Calculated properties

harmonic transition-state theory on r2SCAN+rVV10//rev-vdW-DF2 predicts that the reaction TaCp2* + H* → Ta(Cp)* + CpH* on N-terminated ε-TaN(10-11) (remark: the same calculation in rev-vdW-DF2 missed its lab check on barriers; the barrier may be far too high, as the path may not begin at the reactant's lowest pose) has a log10 of the forward rate constant in s⁻¹ (200 °C, per site at unit coverages) of -21.1, a log10 of the forward rate constant in s⁻¹ (300 °C, per site at unit coverages) of -14.8, a log10 of the forward rate constant in s⁻¹ (400 °C, per site at unit coverages) of -10.5 and a log10 of the backward rate constant in s⁻¹ (300 °C, per site at unit coverages) of -11.6. harmonic transition-state theory on rev-vdW-DF2 predicts that dissociation of adsorbed Al(iPr-amd)(C2H5) into adsorbed Al(C2H5) and adsorbed iPr-amd on Al-terminated NiAl(100) (iPr-amd: N,N'-diisopropylacetamidinate) (remark: this method missed its lab check on barriers; DFT didn't follow the whole path) has a log10 of the forward rate constant in s⁻¹ (200 °C) of 3.8, a log10 of the forward rate constant in s⁻¹ (300 °C) of 5.5, a log10 of the forward rate constant in s⁻¹ (400 °C) of 6.7 and a log10 of the backward rate constant in s⁻¹ (300 °C, per site at unit coverages) of -0.4. harmonic transition-state theory on RPBE//rev-vdW-DF2 predicts that the reaction Hf(N(CH3)2)3(NH2)* → Hf(HN(CH3)2)(N(CH3)2)2(NH)* on Hf/N-terminated HfN(100) has a log10 of the forward rate constant in s⁻¹ (200 °C) of -1.1, a log10 of the forward rate constant in s⁻¹ (300 °C) of 1.4, a log10 of the forward rate constant in s⁻¹ (400 °C) of 3.2 and a log10 of the backward rate constant in s⁻¹ (300 °C) of 4.5. harmonic transition-state theory on optB88-vdW//rev-vdW-DF2 predicts that breakdown of CH2CCHC(CH)O already adsorbed on Al/Ru-terminated RuAl(110) into CH2CCHCO* and CH* (remark: the same calculation in rev-vdW-DF2 missed its lab check on barriers) has a log10 of the forward rate constant in s⁻¹ (200 °C) of 7.6, a log10 of the forward rate constant in s⁻¹ (300 °C) of 8.6, a log10 of the forward rate constant in s⁻¹ (400 °C) of 9.3 and a log10 of the backward rate constant in s⁻¹ (300 °C, per site at unit coverages) of 5.2. harmonic transition-state theory on r2SCAN+rVV10//rev-vdW-DF2 gives the loss of one H atom from adsorbed H2O to the Ru(0001) surface, leaving OH* and H*, at a C2H5 precoverage of 5.9 per nm² (supercell area of 1.02 nm²) (remark: the same calculation in rev-vdW-DF2 missed its lab check on clean surfaces' barriers) a log10 of the forward rate constant in s⁻¹ (200 °C) of 6.3, a log10 of the forward rate constant in s⁻¹ (300 °C) of 7.1, a log10 of the forward rate constant in s⁻¹ (400 °C) of 7.6, a log10 of the backward rate constant in s⁻¹ (300 °C, per site at unit coverages) of 3.6 and a log10 of the reaction probability per collision from the gas (300 °C, if the layer doesn't block it) of -5.0. harmonic transition-state theory on r2SCAN+rVV10//rev-vdW-DF2 gives the reaction Si2Cl6* → 2 SiCl3* on Si-terminated IrSi(011) (axes b < a < c) precovered with 3.8 PF3 per nm² (supercell area of 1.57 nm²) (remark: the same calculation in rev-vdW-DF2 missed its lab check on clean surfaces' barriers; only an estimate, as no saddle converged; may be too fast, as any rise to the separated fragments isn't counted) a log10 of the forward rate constant in s⁻¹ (200 °C) of -12.4, a log10 of the forward rate constant in s⁻¹ (300 °C) of -8.1, a log10 of the forward rate constant in s⁻¹ (400 °C) of -5.2 and a log10 of the reaction probability per collision from the gas (300 °C, if the layer doesn't block it) of -20.2. harmonic transition-state theory on r2SCAN+rVV10//rev-vdW-DF2 predicts that IrF6* → IrF5* + F* on Ir(211) precovered with 5.5 H/nm² (supercell area of 1.09 nm²) (remark: the same calculation in rev-vdW-DF2 missed its lab check on clean surfaces' barriers; may be too fast, as any rise to the separated fragments isn't counted) has a log10 of the forward rate constant in s⁻¹ (200 °C) of 11.0, a log10 of the forward rate constant in s⁻¹ (300 °C) of 11.2, a log10 of the forward rate constant in s⁻¹ (400 °C) of 11.4 and a log10 of the reaction probability per collision from the gas (300 °C, if the layer doesn't block it) of 0.0. harmonic transition-state theory on r2SCAN+rVV10//rev-vdW-DF2 predicts that the reaction Sc(cyclo[CCHCHCHCH])(Me-amd)(Cp)* → Sc(Me-amd)(Cp)* + cyclo[CCHCHCHCH]* on Sc/Si-terminated ScSi(010) (axes c < a < b) (Me-amd: N,N'-dimethylacetamidinate) (remark: the same calculation in rev-vdW-DF2 missed its lab check on barriers; an adsorbate's ring lies on the surface, and has nearly left its metal; the saddle is mainly another motion than the bond's breaking) has a log10 of the forward rate constant in s⁻¹ (200 °C) of 10.1, a log10 of the forward rate constant in s⁻¹ (300 °C) of 10.6 and a log10 of the forward rate constant in s⁻¹ (400 °C) of 11.0. harmonic transition-state theory on RPBE//rev-vdW-DF2 predicts that the reaction Rh(cod)(Cp)* → Rh(cyclo[CCH2CH2CHCHCH2CH2CH])(Cp)* + H* on Rh(211) precovered with 1.1 (Cp) per nm² (1.78 nm² cell, cod: 1,5-cyclooctadiene) (remark: an adsorbate's ring lies on the surface, and has nearly left its metal; may be too fast, as any rise to the separated fragments isn't counted; the reactant is unbound in this method, so this means little) has a log10 of the forward rate constant in s⁻¹ (200 °C) of 3.7, a log10 of the forward rate constant in s⁻¹ (300 °C) of 5.4 and a log10 of the forward rate constant in s⁻¹ (400 °C) of 6.5. harmonic transition-state theory on optB88-vdW//rev-vdW-DF2 predicts that the reaction CH3CH2OH* → CH3CHOH* + H* on Mo(110) precovered with 1.7 PhEt per nm² (1.75 nm² cell, PhEt: ethylbenzene) (remark: the same calculation in rev-vdW-DF2 missed its lab check on clean surfaces' barriers; the search may have missed a lower arrangement of the layer) has a log10 of the forward rate constant in s⁻¹ (200 °C) of 5.3, a log10 of the forward rate constant in s⁻¹ (300 °C) of 6.4, a log10 of the forward rate constant in s⁻¹ (400 °C) of 7.2 and a log10 of the backward rate constant in s⁻¹ (300 °C, per site at unit coverages) of 3.4. harmonic transition-state theory on RPBE//rev-vdW-DF2 gives the Co(CO)4* + O* → Co(CO)3* + CO2* step on the (0001) surface of Co (remark: a ligand is bound by another atom than usual; a lower path, on which other bonds change too, may exist; only an estimate, as no saddle converged) a log10 of the forward rate constant in s⁻¹ (200 °C, per site at unit coverages) of -7.8, a log10 of the forward rate constant in s⁻¹ (300 °C, per site at unit coverages) of -4.2, a log10 of the forward rate constant in s⁻¹ (400 °C, per site at unit coverages) of -1.6 and a log10 of the backward rate constant in s⁻¹ (300 °C, per site at unit coverages) of -6.7. harmonic transition-state theory on optB88-vdW//rev-vdW-DF2 gives the reaction Cu(Me-amd)* → Cu* + Me-amd* on Al-terminated θ-CuAl2(001) precovered with 2.2 Me-amd per nm² (1.83 nm² cell, Me-amd: N,N'-dimethylacetamidinate) (remark: the same calculation in rev-vdW-DF2 missed its lab check on clean surfaces' barriers; the surface itself rearranges; it may split as it lands; the layer has a lower arrangement that the search missed; the saddle has no imaginary mode on a rigid slab; may be too fast, as any rise to the separated fragments isn't counted) a log10 of the forward rate constant in s⁻¹ (200 °C) of 12.4, a log10 of the forward rate constant in s⁻¹ (300 °C) of 12.5 and a log10 of the forward rate constant in s⁻¹ (400 °C) of 12.5. harmonic transition-state theory on RPBE//rev-vdW-DF2 gives the reaction MoH2Cp2* → MoH2(Cp)* + (Cp)* on Si-terminated tetragonal MoSi2(112) precovered with 19.4 Mo per nm² (supercell area of 1.65 nm²) (remark: an adsorbate's ring lies on the surface, and has nearly left its metal; an adsorbed state may be short-lived; the surface itself rearranges; may be too fast, as any rise to the separated fragments isn't counted; DFT didn't follow the whole path) a log10 of the forward rate constant in s⁻¹ (200 °C) of 5.3, a log10 of the forward rate constant in s⁻¹ (300 °C) of 6.4 and a log10 of the forward rate constant in s⁻¹ (400 °C) of 7.2. harmonic transition-state theory on r2SCAN+rVV10//rev-vdW-DF2 predicts that the reaction IrCl(CO)3* → IrCl(CO)2* + CO* on Al/Ir-terminated IrAl(110) precovered with 5.9 Cl per nm² (supercell area of 1.02 nm²) (remark: the same calculation in rev-vdW-DF2 missed its lab check on clean surfaces' barriers; the layer rearranges into a higher form than its reference, and a lower one may exist; an adsorbed state may be short-lived; the surface itself rearranges; may be too fast, as any rise to the separated fragments isn't counted; further bonds break past the saddle) has a log10 of the forward rate constant in s⁻¹ (200 °C) of 8.2, a log10 of the forward rate constant in s⁻¹ (300 °C) of 9.0 and a log10 of the forward rate constant in s⁻¹ (400 °C) of 9.6. harmonic transition-state theory on optB88-vdW//rev-vdW-DF2 gives the reaction Ti(N(CH3)2)3(Cp)* → Ti(N(CH3)2)3* + (Cp)* on Si-terminated C54-TiSi2(111) precovered with 2.8 (Cp) per nm² (supercell area of 1.82 nm²) (remark: the same calculation in rev-vdW-DF2 missed its lab check on clean surfaces' barriers; may be too fast, as any rise to the separated fragments isn't counted) a log10 of the forward rate constant in s⁻¹ (200 °C) of -16.0, a log10 of the forward rate constant in s⁻¹ (300 °C) of -11.3, a log10 of the forward rate constant in s⁻¹ (400 °C) of -8.0 and a log10 of the reaction probability per collision from the gas (300 °C, if the layer doesn't block it) of -21.5. harmonic transition-state theory on r2SCAN+rVV10//rev-vdW-DF2 predicts that the Langmuir–Hinshelwood step Al(CH3)(a) + H(a) → Al(a) + CH4(a) on the (111) face of Pt (remark: the same calculation in rev-vdW-DF2 missed its lab check on barriers) has a log10 of the forward rate constant in s⁻¹ (200 °C, per site at unit coverages) of -4.3, a log10 of the forward rate constant in s⁻¹ (300 °C, per site at unit coverages) of -1.4, a log10 of the forward rate constant in s⁻¹ (400 °C, per site at unit coverages) of 0.6 and a log10 of the backward rate constant in s⁻¹ (300 °C, per site at unit coverages) of 5.6. harmonic transition-state theory on r2SCAN+rVV10//rev-vdW-DF2 gives the reaction Al(CH3)* → Al* + CH3* on Al-terminated Al3Ta(110) precovered with 17.2 Al per nm² (supercell area of 1.4 nm²) (remark: the same calculation in rev-vdW-DF2 missed its lab check on clean surfaces' barriers; the saddle has no imaginary mode on a rigid slab) a log10 of the forward rate constant in s⁻¹ (200 °C) of 2.0, a log10 of the forward rate constant in s⁻¹ (300 °C) of 3.7 and a log10 of the forward rate constant in s⁻¹ (400 °C) of 4.8. harmonic transition-state theory on optB88-vdW//rev-vdW-DF2 gives the reaction HCl* → Cl* + H* on Si-terminated PtSi(011) (axes b < a < c) precovered with 10.1 Si per nm² (supercell area of 1.58 nm²) (remark: the same calculation in rev-vdW-DF2 missed its lab check on clean surfaces' barriers) a log10 of the forward rate constant in s⁻¹ (200 °C) of 12.1, a log10 of the forward rate constant in s⁻¹ (300 °C) of 12.1, a log10 of the forward rate constant in s⁻¹ (400 °C) of 12.1, a log10 of the backward rate constant in s⁻¹ (300 °C, per site at unit coverages) of -1.1 and a log10 of the reaction probability per collision from the gas (300 °C) of -0.1. harmonic transition-state theory on optB88-vdW//rev-vdW-DF2 predicts that RhF6(ads) → RhF5(ads) + F(ads) on Si-terminated RhSi(011), MnP structure with axes b < a < c, at an H precoverage of 12.6 nm⁻² (supercell area of 1.58 nm²) (remark: the same calculation in rev-vdW-DF2 missed its lab check on clean surfaces' barriers; it may split as it lands; may be too fast, as any rise to the separated fragments isn't counted) has a log10 of the forward rate constant in s⁻¹ (200 °C) of 11.1, a log10 of the forward rate constant in s⁻¹ (300 °C) of 11.4 and a log10 of the forward rate constant in s⁻¹ (400 °C) of 11.6. harmonic transition-state theory on optB88-vdW//rev-vdW-DF2 predicts that the bond-breaking step P(CH3)2* → PCH3* + CH3* on η2-CuAl(001) (b < c < a) terminated in Al/Cu (remark: the same calculation in rev-vdW-DF2 missed its lab check on barriers) has a log10 of the forward rate constant in s⁻¹ (200 °C) of -5.8, a log10 of the forward rate constant in s⁻¹ (300 °C) of -2.5, a log10 of the forward rate constant in s⁻¹ (400 °C) of -0.1 and a log10 of the backward rate constant in s⁻¹ (300 °C, per site at unit coverages) of -5.6. harmonic transition-state theory on r2SCAN+rVV10//rev-vdW-DF2 gives the reaction Co(EtCp)2* → Co(cyclo[C(CHCH3)CHCHCHCH])(EtCp)* + H* on Si-terminated CoSi2(111) precovered with 8.1 H per nm² (supercell area of 1.49 nm²) (remark: the same calculation in rev-vdW-DF2 missed its lab check on clean surfaces' barriers; the layer has a lower arrangement that the search missed; may be too fast, as any rise to the separated fragments isn't counted) a log10 of the forward rate constant in s⁻¹ (200 °C) of 1.2, a log10 of the forward rate constant in s⁻¹ (300 °C) of 3.3 and a log10 of the forward rate constant in s⁻¹ (400 °C) of 4.7. harmonic transition-state theory on optB88-vdW//rev-vdW-DF2 predicts that the reaction Al(CH3CH(CH2)CH3)2* + ZrBr4* → Al(CH3CH(CH2)CH3)2Br* + ZrBr3* on Al-terminated D023-ZrAl3(110) (remark: the same calculation in rev-vdW-DF2 missed its lab check on barriers; further bonds break past the saddle) has a log10 of the forward rate constant in s⁻¹ (200 °C, per site at unit coverages) of 5.5, a log10 of the forward rate constant in s⁻¹ (300 °C, per site at unit coverages) of 6.8, a log10 of the forward rate constant in s⁻¹ (400 °C, per site at unit coverages) of 7.8 and a log10 of the backward rate constant in s⁻¹ (300 °C, per site at unit coverages) of 10.7. harmonic transition-state theory on rev-vdW-DF2 gives the reaction AlH3(N(CH3)3)* → AlH2(N(CH3)3)* + H* on Al/Rh-terminated RhAl(110) precovered with 11.9 F per nm² (supercell area of 1.01 nm²) (remark: this method missed its lab check on clean surfaces' barriers; the surface itself rearranges; the layer rearranges into a lower form than its reference; an adsorbed state may be short-lived; it may split as it lands; the layer has a lower arrangement that the search missed; the saddle has no imaginary mode on a rigid slab; counts from the reactant's rearranged layer; may include a further rebuilding of the surface; the saddle is mainly another motion than the bond's breaking; may be too fast, as any rise to the separated fragments isn't counted) a log10 of the forward rate constant in s⁻¹ (200 °C) of 10.2, a log10 of the forward rate constant in s⁻¹ (300 °C) of 10.6 and a log10 of the forward rate constant in s⁻¹ (400 °C) of 10.8. harmonic transition-state theory on RPBE//rev-vdW-DF2 predicts that *SiH3Cl → *SiH2Cl + *H on the Si/Ti-terminated Ti5Si3(0001) facet (remark: the program warned about an electronic state; the saddle has no imaginary mode on a rigid slab; the barrier may be too low, as DFT didn't follow the whole path; it probably has a faster way to split) has a log10 of the forward rate constant in s⁻¹ (200 °C) of 9.3, a log10 of the forward rate constant in s⁻¹ (300 °C) of 10.0, a log10 of the forward rate constant in s⁻¹ (400 °C) of 10.4 and a log10 of the backward rate constant in s⁻¹ (300 °C, per site at unit coverages) of 1.2.